Calculated properties

| Compound | Symmetry | System | Theory | DFT-HSE06 adsorption energy of atomic sulfur [eV] |
|---|---|---|---|---|
| Lu3Cu3Ga8 intermetallic | Immm, orthorhombic | (001) slab | the study of adsorption in HSE06 (starting from r2SCAN's structures) | -2.252 |
| Pd8SbAs2 (100) | C2/m, monoclinic | - | the study of adsorption in HSE06 (starting from r2SCAN's structures) | -0.612 |
| Zn5Te4Se (11-20) | P3m1, trigonal | - | the study of adsorption in HSE06 (starting from r2SCAN+rVV10's structures) | 0.80 |
| Cu33Ag7 intermetallic | P1, triclinic | (001) slab | the study of adsorption in HSE06 (starting from r2SCAN's structures) | -1.342 |
| Cu2SiS3 (100) | Cmc2_1, orthorhombic | - | the study of adsorption in HSE06 (starting from r2SCAN's structures) | 1.52 |
| Ca4Ag3In intermetallic | R-3m, rhombohedral | (11-20) slab | the study of adsorption in HSE06 (starting from r2SCAN's structures) | -2.045 |
| ZnAlAsS | R3m | (11-20) surface | the study of adsorption in HSE06 (starting from r2SCAN's structures) | 0.01 |
| scandium indium telluride ScInTe3 | Cmc2_1, orthorhombic | (010) slab | the study of adsorption in HSE06 (starting from r2SCAN+rVV10's structures) | 1.30 |